Calculated properties

Q: What does PET-OMat-S (machine-learned potential) give for cubic W4GaS8(001) surface (No. 216) (t_film = 9.8 Å)?
A: The specific surface energy is 0.42 J/m².

Q: What does DFT (PBEsol) give for the (100) surface of TiVSi2 (Immm) (3.4 Å film)?
A: The specific surface energy is 2.10 J/m².

Q: What does SevenNet-0 (machine-learned potential) give for orthorhombic WMo2Si6(001) surface (No. 21) (t_film = 19.9 Å)?
A: The specific surface energy is 0.94 J/m².

Q: What does DFT (LDA) give for rhombohedral Al2PAs(11-20) surface (No. 160) (t_film = 9.9 Å) (remark: doubtful: it includes the strain energy of another functional's geometry)?
A: The specific surface energy is 0.99 J/m².

Task: estimate the DFT (PBEsol) result for monoclinic Hf4PtCd(100) surface (No. 12) (t_film = 11.5 Å) (remark: doubtful: it includes the strain energy of another functional's geometry).
Answer: specific surface energy 2.67 J/m²

Q: What does DFT (PBE) give for beta-NaFeO2-type magnesium silicon nitride(100) surface (t_film = 8.0 Å)?
A: The specific surface energy is 1.84 J/m².

Q: What does MACE-MPA-0 (machine-learned potential) give for vacancy-ordered double perovskite rubidium hexachlorotellurate(111) surface (t_film = 6.1 Å)?
A: The specific surface energy is 0.08 J/m².

Q: What does PET-OMat-S (machine-learned potential) give for cubic NaTh3(111) surface (No. 221) (t_film = 8.6 Å)?
A: The specific surface energy is 0.76 J/m².

Task: estimate the DFT (PBE) result for trigonal Si2CGe(11-20) surface (No. 156) (t_film = 6.8 Å) (remark: doubtful: it includes the strain energy of another functional's geometry).
Answer: specific surface energy 0.25 J/m²

Q: What does DFT (PBE) give for a (010) slab of monoclinic MgV2O6 (magnesium metavanadate) (No. 12) (t_film = 3.5 Å)?
A: The specific surface energy is 0.27 J/m².

Q: What does DFT (PBEsol) give for hexagonal AlVC2(11-20) surface (No. 186) (t_film = 4.9 Å)?
A: The specific surface energy is 2.29 J/m².

Q: What does DFT (PBE) give for m-zirconia(001) surface (t_film = 10.6 Å) (remark: doubtful: the cells may differ in a second way, such as a distortion that only some of them made, so their differences needn't come from the stated change)?
A: The specific surface energy is 1.20 J/m².
In the lab, ZrO2 (monoclinic, P21/c) shows a mean surface energy of 3.4 J/m² (surface enthalpy, anhydrous surface, averaged over facets, calorimetry on nanoparticles).

Q: What does r²SCAN+rVV10 give for trigonal Al3As2Sb(11-20) surface (No. 156) (t_film = 6.2 Å) (remark: doubtful: it includes the strain energy of another functional's geometry)?
A: The specific surface energy is 0.88 J/m².

Task: estimate the DFT (PBE) result for the (110) surface of Li (Fm-3m) (9.2 Å film) (remark: doubtful: it includes the strain energy of another functional's geometry).
Answer: specific surface energy 0.54 J/m²

Task: estimate the PW91 result for orthorhombic HfZrSi2(100) surface (No. 31) (t_film = 7.5 Å) (remark: doubtful: it includes the strain energy of another functional's geometry).
Answer: specific surface energy 1.86 J/m²

Q: What does PET-OMAD-S (machine-learned potential) give for orthorhombic W2GeSi3(010) surface (No. 65) (t_film = 11.9 Å)?
A: The specific surface energy is 2.17 J/m².

Q: What does DFT (PBE) give for a (001) slab of orthorhombic BaH2 (barium hydride) (No. 62) (t_film = 15.5 Å) (remark: doubtful: it includes the strain energy of another functional's geometry)?
A: The specific surface energy is 0.44 J/m².

Task: estimate the DFT (PBEsol) result for orthorhombic SnGeO4(010) surface (No. 65) (t_film = 9.8 Å).
Answer: specific surface energy 1.20 J/m²

Task: estimate the PET-MAD-S 1.6 (machine-learned potential) result for rutile magnesium fluoride(100) surface (No. 136) (t_film = 9.3 Å).
Answer: specific surface energy 0.87 J/m²

Task: estimate the MS2 result for a (110) slab of GaAs (gallium arsenide) (t_film = 16.0 Å) (remark: doubtful: it includes the strain energy of another functional's geometry).
Answer: specific surface energy 0.71 J/m²
As measured, the (110) surface of GaAs (F-43m) has a surface energy of 0.87 J/m² ((110) face, fracture energy, fracture experiments).

Q: What does DFT (PBEsol) give for hexagonal V2WC3(10-10) surface (No. 190) (t_film = 4.3 Å)?
A: The specific surface energy is 3.39 J/m².

Task: estimate the DFT (PBE) result for a (110) slab of cubic CsI (cesium iodide) (No. 225) (t_film = 11.1 Å).
Answer: specific surface energy 0.13 J/m²

Task: estimate the PW91 result for a (10-10) slab of hexagonal PbS (lead sulfide) (No. 186) (t_film = 3.6 Å) (remark: doubtful: it includes the strain energy of another functional's geometry).
Answer: specific surface energy 0.31 J/m²

Task: estimate the DFT (PBE) result for orthorhombic Ti2NbN3(001) surface (No. 71) (t_film = 4.6 Å).
Answer: specific surface energy 2.54 J/m²

Q: What does DFT (PBE) give for monoclinic AgCuIn6(110) surface (No. 12) (t_film = 11.7 Å)?
A: The specific surface energy is 0.33 J/m².

Q: What does DFT (PBE) give for tetragonal YZnAsO(100) surface (No. 129) (t_film = 7.9 Å)?
A: The specific surface energy is 0.83 J/m².

Task: estimate the DFT (PBEsol) result for orthorhombic Ge2N2O(110) surface (No. 36) (t_film = 19.7 Å).
Answer: specific surface energy 1.41 J/m²

Task: estimate the DFT (PBE) result for a (110) slab of tetragonal HfZrO4 (HZO) (No. 88) (t_film = 3.6 Å) (remark: doubtful: it includes the strain energy of another functional's geometry).
Answer: specific surface energy 0.90 J/m²

Task: estimate the DFT (PBEsol) result for trigonal Pt2Ga3(0001) surface (No. 164) (t_film = 10.5 Å).
Answer: specific surface energy 1.23 J/m²

Q: What does DFT (r2SCAN) give for a (110) slab of MgO (magnesium oxide) (t_film = 19.3 Å)?
A: The specific surface energy is 2.48 J/m².
When MgO (Fm-3m) is measured, the mean surface energy is 1 J/m² (298 K, in vacuum).

Task: estimate the DFT (r2SCAN) result for the (001) surface of AuSb2 (Pa-3) (10.2 Å film) (remark: doubtful: it includes the strain energy of another functional's geometry).
Answer: specific surface energy 0.35 J/m²

Q: What does DFT (LDA) give for orthorhombic InAl3(110) surface (No. 47) (t_film = 9.6 Å) (remark: doubtful: it includes the strain energy of another functional's geometry)?
A: The specific surface energy is 0.66 J/m².